Computed values

[r2SCAN ΔSCF on r2SCAN+rVV10 geometries] amorphous HfO2 bearing 6.7 OH groups per square nanometer, surface O atom (bonded to 2 H and Hf; donating an H bond to O; 1.1 Å below the adsorbate-free surface's top heavy atom) beside intact adsorbed NbCl5, θ = 0.84 nm⁻² (remark: its lab check passed, but had no case like this; one small patch, and a learned potential made the glass; a bond of the surface opens): E_B(O 1s) (adsorbate-free surface E_vac = 0, calibrated to one experimental line) = 538.20 eV, O 1s BE shift from the substrate signal = 3.86 eV, initial-state contribution to the O 1s core-level shift relative to the substrate peak = 2.20 eV, screening component of the substrate-referenced oxygen 1s binding-energy shift = 1.66 eV
[HSE06 ΔSCF on r2SCAN+rVV10 geometries] (101) surface of α-cristobalite SiO2 with a single-silanol density of 4.9 nm⁻², O atom (in C4H12NO3Si; bonded to H and O; donating an H bond to O) of the adsorbed product of the step O-SiH2(NEt2)* + O3 → O-SiH2(NEtCHMe-OOOH)* (earlier: SiH2(NEt2)2 binds at O-H and loses NEt2 as HNEt2), θ = 0.61 nm⁻² (remark: not checked against measurements; the product may have lower forms; less sure, as electrons probably drifted into a level that the hole pulls down): O 1s binding energy shift relative to O bonded to O in gas-phase O3 = -2.14 eV